Ti on the La site (TiLa) in hexagonal La₂O₃ (spin-polarized, total moment 1 μB at charge state 0 and 0 μB at charge state -1, not the lowest-energy structure but a metastable one at charge state 0) was studied in r2SCAN + one-dimensional multiphonon theory with HSE06 coupling (remark: the spin is unsure; one vibration describes it poorly; such values missed their lab check badly, and real capture can be far faster), where its direct nonradiative multiphonon electron capture cross section at room temperature, initial charge state 0 equals 5.1e-18 cm².
Within r2SCAN + one-dimensional multiphonon theory with HSE06 coupling, Al on C's site in 4H-SiC (P63mc) (on the hexagonal site of C, net spin 1 μB at charge 0 and 0 μB at charge -1, in a metastable form at charge -1) (remark: the same atoms are lower as another defect; from an extrapolated curve; other routes probably dominate; such values missed their lab check badly, and real capture can be far faster) is found to have a σp(T = 300 K) for direct multiphonon capture of a hole at a defect of charge -1 of 8.1e-20 cm².
A La–C defect pair (LaHf–CO) in monoclinic HfO₂ (P2₁/c, No. 14) (4-fold Hf-coordinated O site, mean distance 2.20 Å, total magnetic moment 1 μB for q = 0 and 0 μB for q = -1) was studied in HISS + one-dimensional multiphonon theory with HSE06 coupling (remark: such values missed their lab check badly, and real capture can be far faster), where its direct nonradiative multiphonon electron capture cross section at room temperature, initial charge state 0 equals 4.9e-20 cm².
Pt on the Zn site (PtZn) in wurtzite ZnO (N↑ − N↓ equivalent to 1 μB at q = +1 and 0 μB at q = 0) was studied in HSE06 + one-dimensional multiphonon theory (remark: the spin is unsure; near or past the s-wave limit, so it only shows fast capture; such values missed their lab check badly, and real capture can be far faster), where its direct nonradiative multiphonon electron capture cross section at room temperature, initial charge state +1 equals 9e-14 cm², its direct nonradiative multiphonon electron capture cross section at T = 150 K, initial charge state +1 equals 1.5e-13 cm², its direct nonradiative multiphonon electron capture cross section at T = 450 K, initial charge state +1 equals 6.5e-14 cm², its Cn (300 K, direct multiphonon capture, defect charge q = +1 before capture) equals 2.1e-06 cm³/s and its thermal activation energy of σn near 300 K, electron capture at q = +1 equals -0.02 eV.
Within HISS + one-dimensional multiphonon theory with HSE06 coupling, a Te–B defect pair (TeSi–BSi) in c-Si (N↑ − N↓ equivalent to 0 μB at q = +1 and 1 μB at q = 0) (remark: depends on the cell's size; from an extrapolated curve; other routes probably dominate; such values missed their lab check badly, and real capture can be far faster) is found to have a direct nonradiative multiphonon electron capture cross section at room temperature, initial charge state +1 of 2.4e-14 cm².
Fe on Hf's site in HfZrO4 (Pc) (net spin 5 μB at charge -1 and 4 μB at charge -2) was studied in HISS + one-dimensional multiphonon theory with HSE06 coupling (remark: such values missed their lab check badly, and real capture can be far faster), where its direct nonradiative multiphonon electron capture cross section at room temperature, initial charge state -1 equals 4.7e-24 cm².
Within HISS + one-dimensional multiphonon theory with HSE06 coupling, a P–Ge defect pair (PSi–GeSi) in β-Si₃N₄ (spin-polarized, total moment 1 μB at charge state 0 and 0 μB at charge state -1, not the lowest-energy structure but a metastable one at charge state 0) (remark: one charge is never the lowest (negative U); it has rearranged away from the named sites; one vibration describes it poorly; from an extrapolated curve; other routes probably dominate; such values missed their lab check badly, and real capture can be far faster) is found to have a σp(T = 300 K) for direct multiphonon capture of a hole at a defect of charge -1 of 3.6e-17 cm².
Within r2SCAN + one-dimensional multiphonon theory with HSE06 coupling, Re on the In site (ReIn) in bixbyite In₂O₃ (Ia3̄, No. 206) (In site with O coordination number 6 and average bond distance 2.18 Å, supercell moment 2 μB for charge +2, 3 μB for charge +1, metastable atomic arrangement for charge +2) (remark: from an extrapolated curve; other routes probably dominate; such values missed their lab check badly, and real capture can be far faster) is found to have a direct nonradiative multiphonon electron capture cross section at room temperature, initial charge state +2 of 2.2e-17 cm².
Within HISS + one-dimensional multiphonon theory with HSE06 coupling, C on O's site next to F on O's site in alpha-quartz SiO2 (P3221) (net spin 0 μB at charge +1 and 1 μB at charge 0) (remark: depends on where the coupling is taken; such values missed their lab check badly, and real capture can be far faster) is found to have a σp(T = 300 K) for direct multiphonon capture of a hole at a defect of charge 0 of 1.3e-16 cm².
Within r2SCAN + one-dimensional multiphonon theory with HSE06 coupling, Cu on Hf's site in HfSiO4 (I41/amd) (net spin 3 μB at charge 0 and 2 μB at charge -1) (remark: the same atoms are lower as another defect; the spin is unsure; from an extrapolated curve; near or past the s-wave limit, so it only shows fast capture; such values missed their lab check badly, and real capture can be far faster) is found to have a σp(T = 300 K) for direct multiphonon capture of a hole at a defect of charge -1 of 3e-14 cm².
Within r2SCAN + one-dimensional multiphonon theory with HSE06 coupling, a H–Hf defect pair (Hᵢ–Hf(Al)) in corundum (Al₂O₃) (spin-polarized, total moment 0 μB at charge state +2 and 1 μB at charge state +1, not the lowest-energy structure but a metastable one at charge state +2) (remark: one charge is never the lowest (negative U); the pair isn't bound at some charges; one vibration describes it poorly; other routes probably dominate; such values missed their lab check badly, and real capture can be far faster) is found to have a direct nonradiative multiphonon electron capture cross section at room temperature, initial charge state +2 of 7e-14 cm².
Within HISS + one-dimensional multiphonon theory with HSE06 coupling, a vacancy–Ca defect pair (VO–CaGa) in beta-Ga₂O₃ (Ga site with 4 O neighbours at a mean 1.84 Å and O site with 3 Ga neighbours at a mean 1.91 Å, magnetic moment 1 μ_B at q = +2 and 0 μ_B at q = +1, metastable configuration at q = +1) (remark: the host also self-traps holes; the repulsion is overstated; such values missed their lab check badly, and real capture can be far faster) is found to have a σp(T = 300 K) for direct multiphonon capture of a hole at a defect of charge +1 of 9.5e-20 cm².
Within r2SCAN + one-dimensional multiphonon theory with HSE06 coupling, a vacant B site (VB) in BN (F4̄3m, No. 216) (spin-polarized, total moment 2 μB at charge state +1 and 3 μB at charge state 0, not the lowest-energy structure but a metastable one at charge state +1) (remark: may be a broken-symmetry spin state; one charge would lose its carrier to a band; such values missed their lab check badly, and real capture can be far faster) is found to have a σp(T = 300 K) for direct multiphonon capture of a hole at a defect of charge 0 of 2.1e-19 cm².
Within HISS + one-dimensional multiphonon theory with HSE06 coupling, Zn on the Ge site (ZnGe) in rutile GeO₂ (P4₂/mnm, No. 136) (N↑ − N↓ equivalent to 3 μB at q = +1 and 2 μB at q = 0) (remark: other routes probably dominate; such values missed their lab check badly, and real capture can be far faster) is found to have a σp(T = 300 K) for direct multiphonon capture of a hole at a defect of charge 0 of 7.2e-22 cm².
A vacancy–Al defect pair (VZn–AlZn) in InGaZnO₄ (P2/m, No. 10) (ordered-cation model, N↑ − N↓ equivalent to 1 μB at q = 0 and 0 μB at q = -1) was studied in r2SCAN + one-dimensional multiphonon theory with HSE06 coupling (remark: one charge is never the lowest (negative U); from an extrapolated curve; such values missed their lab check badly, and real capture can be far faster), where its σp(T = 300 K) for direct multiphonon capture of a hole at a defect of charge -1 equals 4.5e-15 cm².
Pd on the Ga site (PdGa) in cubic GaP (N↑ − N↓ equivalent to 3 μB at q = 0 and 2 μB at q = -1) was studied in r2SCAN + one-dimensional multiphonon theory with HSE06 coupling (remark: the spin is unsure; from an extrapolated curve; other routes probably dominate; such values missed their lab check badly, and real capture can be far faster), where its σp(T = 300 K) for direct multiphonon capture of a hole at a defect of charge -1 equals 1.7e-17 cm².
Within HISS + one-dimensional multiphonon theory with HSE06 coupling, Au on Ti's site in rutile TiO2 (P42/mnm) (net spin 0 μB at charge +1 and 1 μB at charge 0) (remark: one charge is never the lowest (negative U); depends on the cell's size; a lower state was found; from an extrapolated curve; other routes probably dominate; such values missed their lab check badly, and real capture can be far faster) is found to have a direct nonradiative multiphonon electron capture cross section at room temperature, initial charge state +1 of 4.1e-16 cm².
Within HSE06 + one-dimensional multiphonon theory, Sb on the Y site (SbY) in cubic Y₂O₃ (Y site with O coordination number 6 and average bond distance 2.28 Å, supercell moment 0 μB for charge 0, 1 μB for charge -1, metastable atomic arrangement for charge 0) (remark: one charge is never the lowest (negative U); the carrier changes its orbital on the way; one vibration describes it poorly; from an extrapolated curve; such values missed their lab check badly, and real capture can be far faster) is found to have a direct nonradiative multiphonon electron capture cross section at room temperature, initial charge state 0 of 8.2e-17 cm², a direct nonradiative multiphonon electron capture cross section at T = 150 K, initial charge state 0 of 5.3e-18 cm², a direct nonradiative multiphonon electron capture cross section at T = 450 K, initial charge state 0 of 2.5e-16 cm², a Cn (300 K, direct multiphonon capture, defect charge q = 0 before capture) of 1.3e-09 cm³/s and a thermal activation energy of σn near 300 K, electron capture at q = 0 of 0.08 eV.
Within DD-r2SCAN + one-dimensional multiphonon theory with HSE06 coupling, As on N's site next to F on N's site in wurtzite GaN (P63mc) (net spin 0 μB at charge +2 and 1 μB at charge +1, in a metastable form at charge +2) (remark: one charge is never the lowest (negative U); one vibration describes it poorly; from an extrapolated curve; near or past the s-wave limit, so it only shows fast capture; such values missed their lab check badly, and real capture can be far faster) is found to have a direct nonradiative multiphonon electron capture cross section at room temperature, initial charge state +2 of 2.5e-12 cm².
Cu on the Zn site (CuZn) in zinc-blende ZnS (N↑ − N↓ equivalent to 1 μB at q = 0 and 0 μB at q = -1) was studied in HISS + one-dimensional multiphonon theory with HSE06 coupling (remark: from an extrapolated curve; other routes probably dominate; such values missed their lab check badly, and real capture can be far faster), where its σp(T = 300 K) for direct multiphonon capture of a hole at a defect of charge -1 equals 1.8e-22 cm².
A vacancy–P defect pair (VSi–PSi) in zinc-blende SiGe (chemically ordered alloy, total spin moment of 1 μ_B in the -2 charge state and 0 μ_B in the -3 charge state) was studied in HISS + one-dimensional multiphonon theory with HSE06 coupling (remark: the same atoms are lower as another defect; such values missed their lab check badly, and real capture can be far faster), where its direct nonradiative multiphonon electron capture cross section at room temperature, initial charge state -2 equals 4.8e-19 cm².
Y on the Zr site (YZr) in monoclinic ZrO₂ (P2₁/c, No. 14) (spin-polarized, total moment 2 μB at charge state +1 and 1 μB at charge state 0, not the lowest-energy structure but a metastable one at charge state 0) was studied in HSE06 + one-dimensional multiphonon theory (remark: the same atoms are lower as another defect; the host also self-traps holes; from an extrapolated curve; such values missed their lab check badly, and real capture can be far faster), where its σp(T = 300 K) for direct multiphonon capture of a hole at a defect of charge 0 equals 1.3e-15 cm², its σp(T = 150 K) for direct multiphonon capture of a hole at a defect of charge 0 equals 4.5e-16 cm², its σp(T = 450 K) for direct multiphonon capture of a hole at a defect of charge 0 equals 2.2e-15 cm², its direct multiphonon rate coefficient for hole capture at room temperature into the defect with initial charge q = 0 equals 8e-09 cm³/s and its activation energy of the hole capture cross section near 300 K for charge state 0 equals 0.04 eV.
A vacancy–Zn defect pair (VN–ZnAl) in wurtzite AlN (N↑ − N↓ equivalent to 0 μB at q = 0 and 1 μB at q = -1) was studied in r2SCAN + one-dimensional multiphonon theory with HSE06 coupling (remark: such values missed their lab check badly, and real capture can be far faster), where its direct nonradiative multiphonon electron capture cross section at room temperature, initial charge state 0 equals 1e-15 cm².
Within HSE06 + one-dimensional multiphonon theory, a vacancy–Zn defect pair (VGa–ZnGa) in zinc-blende GaAs (N↑ − N↓ equivalent to 2 μB at q = 0 and 1 μB at q = -1) (remark: the same atoms are lower as another defect; it has rearranged away from the named sites; one vibration describes it poorly; near or past the s-wave limit, so it only shows fast capture; such values missed their lab check badly, and real capture can be far faster) is found to have a σp(T = 300 K) for direct multiphonon capture of a hole at a defect of charge -1 of 6.5e-13 cm², a σp(T = 150 K) for direct multiphonon capture of a hole at a defect of charge -1 of 1.5e-12 cm², a σp(T = 450 K) for direct multiphonon capture of a hole at a defect of charge -1 of 3.7e-13 cm², a direct multiphonon rate coefficient for hole capture at room temperature into the defect with initial charge q = -1 of 9.9e-06 cm³/s and an activation energy of the hole capture cross section near 300 K for charge state -1 of -0.03 eV.